* In4Ba5Te4S7 [Imm2]: r²SCAN+rVV10 shifted to the HSE06 gap static index of refraction (electronic only) 2.44, ε∞ 5.98, n(589 nm) 2.68, Δn(λ → ∞) 0.141, Δn(589 nm) 0.192, threshold energy for direct absorption of 1 per micrometer 2.42 eV